Simulation summary

Cd$_{2}$YAsO$_{6}$ (R3, No. 146)
functional: GW (G0W0@HSE06)
theoretical band gap: 4.12 eV

Ti3Si4C7 (R3m)
functional: HSE06
theoretical band gap: 1.51 eV

Ba2GaNbO6 (Fm-3m), +1.5% biaxial strain in the (111) plane
functional: HSE06
theoretical band gap: 4.67 eV

ordered Ba$_{0.5}$Sr$_{0.25}$Ca$_{0.25}$ (F-43m, No. 216)
functional: LAK
theoretical band gap: 0.00 eV